DFT results

We ran HSE06+D3 on TlInP2Se6 (space group P-1) (remark: D3 may have made this false) and found that its formation energy per atom is -0.35 eV per atom.
When rutile MnF₂ (space group #136) is calculated with r2SCAN+U, the formation energy per atom is -2.95 eV per atom. Experimentally, it has a formation enthalpy of -190 kcal/mol (298 K).
When rhombohedral SbI₃ (space group #148) (r2SCAN+rVV10 optimized structure) is calculated with RPA, the formation energy per atom is -0.33 eV per atom. Experimentally, SbI3 (R-3) has a formation enthalpy of -100 kJ/mol (BiI3 type).
We ran r2SCANh on AlB2-type YSi₂ and found that its formation energy per atom is -0.53 eV per atom.
We ran HSE06, corrected for spin-orbit coupling on Cs₂MgSn₃Se₈ (space group #19) (remark: it relaxed far from the starting structure) and found that its formation energy per atom is -0.85 eV per atom.
When Ce3Al (space group P63/mmc) is calculated with PBEsol, the formation energy per atom is -0.12 eV per atom. When it is measured, the formation enthalpy is -22 kcal/mol (298 K).
When Cr3Si (space group Pm-3n) is calculated with r2SCANh, the formation energy per atom is -0.04 eV per atom. Experimentally, it has a formation enthalpy of -138 kJ/mol (298 K).
We ran HSE06 on PdPb₂ (space group #140) and found that its formation energy per atom is -0.29 eV per atom.